Calculated properties

| Compound | Space group | Method | Minimum optical phonon frequency ω_min at the Γ point (imaginary modes negative) [cm-1] |
|---|---|---|---|
| HfSi2 | I4/mmm, no. 139 | r2SCAN meta-GGA | 169.7 |
| HfNb3WC5 | R3m, no. 160 | MACE-MPA-0 (machine-learned potential) | -36.89 |